Computed values

Within HSE03, the (10-10) hexagonal AuZn<sub>5</sub> surface (P-62m) (16.5-Å-thick slab) (remark: doubtful: it includes the strain energy of another functional's geometry) is found to have an E<sub>surf</sub> of 0.97 J m-2.

Te substituting for S (next to 2 Hf and 1 Zr) in a sheet of Hf3ZrS8 (1 in 24) was studied in HSE06 hybrid DFT, where its IP equals 6.77 eV.